{"formula": "MgSe₄TeZn₄", "sg": "Cm, #8", "xc": "HISS", "computed band gap [eV]": 2.56}